Computed values

crystal; system; theory; result
[Co(C2H8N2)(H2O)4]³⁺(aq); "octahedral, singlet, ligand bound by 2 amine N; ligand, in any protonation state: ethylenediamine"; ωB97M-V/SMD//B3LYP-D4 with no outer waters; "intrinsic atomic orbital charge on Co 1.41 e; intrinsic atomic orbital charge on the ethylenediamine ligand 0.76 e; mean intrinsic atomic orbital charge per water ligand 0.21 e; intrinsic atomic orbital charge on the most positive H 0.456 e"
Co(C3H4N2)2(H2O)4²⁺ (aq); "octahedral, quartet, ligand bound by 2 ring N, protonated at ring N ×2; ligand, in any protonation state: imidazole"; ωB97M-V/SMD//B3LYP-D4 with no outer waters; "intrinsic atomic orbital charge on Co 1.40 e; mean intrinsic atomic orbital charge per imidazole ligand 0.14 e; mean intrinsic atomic orbital charge per water ligand 0.08 e; intrinsic atomic orbital charge on the most positive H 0.431 e; spin population on Co 2.78"
aqueous species Co(SO4)2(H2O)4²⁻; "octahedral, quartet, ligand bound by 2 sulfuryl O; ligand, in any protonation state: sulfate"; ωB97M-V/SMD//B3LYP-D4 with no outer waters; "intrinsic atomic orbital charge on Co 1.41 e; mean intrinsic atomic orbital charge per SO4 ligand -1.70 e; mean intrinsic atomic orbital charge per water ligand 0.00 e; intrinsic atomic orbital charge on the most positive H 0.421 e; spin population on Co 2.79"
aqueous species Co(P2O7)(H2O)4²⁻; "octahedral, quartet, ligand bound by 2 phosphoryl O; ligand, in any protonation state: pyrophosphate"; ωB97M-V/SMD//B3LYP-D4 with no outer waters; "intrinsic atomic orbital charge on Co 1.41 e; intrinsic atomic orbital charge on the P2O7 ligand -3.51 e; mean intrinsic atomic orbital charge per water ligand 0.02 e; intrinsic atomic orbital charge on the most positive H 0.431 e; spin population on Co 2.79"
aqueous species CoCl4²⁻; tetrahedral, quartet; ωB97M-V/SMD//B3LYP-D4 with no outer waters; "intrinsic atomic orbital charge on Co 1.22 e; mean intrinsic atomic orbital charge per Cl ligand -0.81 e; spin population on Co 2.73"
[Co(NO2)(H2O)4]⁺ dissolved in water; "distorted octahedral, quartet, ligand bound by 2 O; ligand, in any protonation state: nitrite"; ωB97M-V/SMD//B3LYP-D4 with no outer waters; "intrinsic atomic orbital charge on Co 1.38 e; intrinsic atomic orbital charge on the NO2 ligand -0.75 e; mean intrinsic atomic orbital charge per water ligand 0.09 e; intrinsic atomic orbital charge on the most positive H 0.439 e; spin population on Co 2.80"
Co(NH2OH)(H2O)5²⁺ (aq); "octahedral, quartet, ligand bound by 1 O on N, protonated at amine N; ligand, in any protonation state: hydroxylamine"; ωB97M-V/SMD//B3LYP-D4 with no outer waters; "intrinsic atomic orbital charge on Co 1.42 e; intrinsic atomic orbital charge on the NH2OH ligand 0.13 e; mean intrinsic atomic orbital charge per water ligand 0.09 e; intrinsic atomic orbital charge on the most positive H 0.437 e; spin population on Co 2.78"
Co(C2H7NO)(H2O)4²⁺ (aq); "octahedral, quartet, ligand bound by 1 alcohol OH and 1 amine N, protonated at coordinated alcohol O; ligand, in any protonation state: ethanolamine"; ωB97M-V/SMD//B3LYP-D4 with no outer waters; "intrinsic atomic orbital charge on Co 1.41 e; intrinsic atomic orbital charge on the ethanolamine ligand 0.23 e; mean intrinsic atomic orbital charge per water ligand 0.09 e; intrinsic atomic orbital charge on the most positive H 0.435 e; spin population on Co 2.79"
[Co(OH)(H2O)5]⁺ dissolved in water; octahedral coordination, spin quartet; ωB97M-V/SMD//B3LYP-D4 with no outer waters; "intrinsic atomic orbital charge on Co 1.40 e; mean intrinsic atomic orbital charge per water ligand 0.08 e; intrinsic atomic orbital charge on the hydroxide ligand -0.78 e; intrinsic atomic orbital charge on the most positive H 0.432 e; spin population on Co 2.77"
[Co(H2NSO3)(H2O)5]⁺ dissolved in water; "octahedral, quartet, ligand bound by 1 amide N; ligand, in any protonation state: sulfamate"; ωB97M-V/SMD//B3LYP-D4 with no outer waters; "intrinsic atomic orbital charge on Co 1.43 e; intrinsic atomic orbital charge on the H2NSO3 ligand -0.77 e; mean intrinsic atomic orbital charge per water ligand 0.07 e; intrinsic atomic orbital charge on the most positive H 0.435 e; spin population on Co 2.80"
[Co(C3H5NO2S)(H2O)3] in water; "octahedral, quartet, ligand bound by 1 amine N, 1 carboxyl O and 1 thiol S; ligand, in any protonation state: L-cysteinate"; ωB97M-V/SMD//B3LYP-D4 with no outer waters; "intrinsic atomic orbital charge on Co 1.31 e; intrinsic atomic orbital charge on the L-cysteinate ligand -1.52 e; mean intrinsic atomic orbital charge per water ligand 0.07 e; intrinsic atomic orbital charge on the most positive H 0.428 e; spin population on Co 2.73"
[Co(C5H10NO2S)(H2O)3]⁺ dissolved in water; "octahedral, quartet, ligand bound by 1 amine N, 1 carboxyl O and 1 thioether S; ligand, in any protonation state: L-methioninate"; ωB97M-V/SMD//B3LYP-D4 with no outer waters; "intrinsic atomic orbital charge on Co 1.35 e; intrinsic atomic orbital charge on the L-methioninate ligand -0.61 e; mean intrinsic atomic orbital charge per water ligand 0.09 e; intrinsic atomic orbital charge on the most positive H 0.435 e; spin population on Co 2.76"